First-principles data

CsKSnCl6 (space group F-43m), (110) surface, 11.1 Å film | PBE+D3(BJ) | electron affinity: 4.72 eV
Bi2SSeTe (space group R3m, rhombohedral), two-dimensional (2D) nanosheet, 1 monolayer | PBE+D3(BJ) (remark: doubtful) | electron affinity: 4.41 eV
(11-20)-oriented InAlPSb surface (space group No. 160), 4.3 Å slab | DFT-r2SCAN | electron affinity: 3.59 eV
In3PAs2 (space group P3m1), (11-20) surface, 8.6 Å film | DFT-PBE | electron affinity: 4.09 eV
(100)-oriented tetragonal zirconium dioxide surface, 9.0 Å slab | DFT-r2SCAN | electron affinity: 1.81 eV; vs experiment: ZrO2 (phase not stated): electron affinity 2.5 eV
gallium(II) sulfide (GaS) (space group No. 166), free-standing 2D crystal, layer number N = 1 | PBE+D4 | electron affinity: 3.74 eV
SrFI (space group No. 129), free-standing 2D crystal, 2 monolayers | r2SCAN+D4+SOC | electron affinity: 1.99 eV
(100)-oriented In<sub>3</sub>GaTe<sub>2</sub>Se<sub>2</sub> surface (space group No. 5), 12.2 Å slab | DFT-r2SCAN | electron affinity: 4.46 eV
(010)-oriented Si<sub>3</sub>Ge surface (space group No. 9), H-terminated 10.1 Å slab | DFT-PBE | electron affinity: 3.94 eV
strontium zinc tungstate (Sr<sub>2</sub>ZnWO<sub>6</sub>) (space group No. 14), (010) slab, 11.4 Å slab | DFT-PBE | electron affinity: 3.55 eV
Bi<sub>2</sub>InSbTe<sub>6</sub>, free-standing 2D crystal | PBEsol+D3(BJ) (remark: doubtful) | electron affinity: 4.96 eV
BN (space group Fmm2), sheet, 4 layers | DFT (LDA) | electron affinity: 2.47 eV; vs experiment: BN (cubic, F-43m): electron affinity -0.3 eV
chromium trifluoride (CrF<sub>3</sub>) (space group No. 167), (10-10) slab, 4.3 Å slab | DFT-r2SCAN | electron affinity: 5.78 eV
metacinnabar (mercuric sulfide), (110) slab, 12.5 Å slab | PW91 | electron affinity: 4.91 eV
titania(B), (001) slab, 19.0 Å slab | DFT-PBE | electron affinity: 4.41 eV; vs experiment: TiO2 (phase not stated): electron affinity 4.1 eV (from conduction band minimum versus vacuum)
(100)-oriented TlSe-type thallium indium disulfide surface (space group No. 140), 15.5 Å slab | DFT-PBEsol | electron affinity: 4.82 eV